vanadium(IV) oxide(R), (100) face, thickness t = 11.3 Å by HSE06 => magnetic moment 0.33 μB per atom
TaVTi2O8 in Immm by BLYP => magnetic moment 0.17 μB per atom